H–Si(100)(2×1) with one Si–H bond per dimer atom, Cl atom (bonded to Ta; Cl-Ta 2.25 Å) of intact adsorbed TaCl5, adsorbate coverage of 0.85 per nm²; HSE06 ΔSCF on r2SCAN+rVV10 geometries (remark: not checked against measurements); Cl 2p3/2 CLS (ref. Cl bonded to Ta in TaCl5 gas, heavy-neighbour distance 2.27 Å) -1.66 eV